Calculated properties

DFT (LDA) gives ordered AlAs0.75Sb0.25(010) surface in Cm, monoclinic (t_film = 10.3 Å) a calculated smallest valence-to-conduction band gap at the same k-point of 1.003 eV.
HSEsol gives Pb2SnS2Se(11-20) surface in P3m1, trigonal (t_film = 8.5 Å) a calculated smallest valence-to-conduction band gap at the same k-point of 1.805 eV.
BLYP predicts that the (100) surface of GeSi5 in I-4m2 (7.8 Å film, hydrogen-capped) has a calculated smallest valence-to-conduction band gap at the same k-point of 1.414 eV.
DFT (LDA) gives a freestanding sheet of SnBiSbTe4 in R3m, rhombohedral (2-layer slab) a calculated smallest valence-to-conduction band gap at the same k-point of 0.413 eV.